formula	symmetry	theory	E<sub>mix</sub> (ref. Pt<sub>4</sub>NiZn and Pt<sub>4</sub>NiHg, both P4/mmm) [meV per atom]	Voigt-Reuss-Hill Poisson ratio ν<sub>VRH</sub>	longitudinal acoustic velocity (polycrystalline average) [km/s]	polycrystalline shear wave velocity [km/s]	Debye temperature (elastic) [K]
tetragonal ordered Pt<sub>4</sub>NiZn<sub>0.5</sub>Hg<sub>0.5</sub>	I4/mmm	DFT (PBEsol)	11.19	0.359	4.280	2.006	275.9